Simulation summary

Compound; Case; Method; Kinetic energy of TiO2 along the surface normal at t = 79.86 fs [eV]; Kinetic energy of TiO2 along the surface normal at t = 99.89 fs [eV]; Kinetic energy of TiO2 along the surface normal at t = 122.47 fs [eV]
initially bare TiN(100) with 5.6 O_N substitutions per nm²; recoil ejection of TiO2 from the surface, collective outward surface-normal recoil of 17.42 eV on TiO2 with its co-shared ligands, 3 Ti-N and 8 O-Ti substrate bonds, Ti 0.27 Å below the highest atom, 0.71 nm² cell, 0 K, one trajectory; r²SCAN molecular dynamics; 2.99; 2.19; 1.92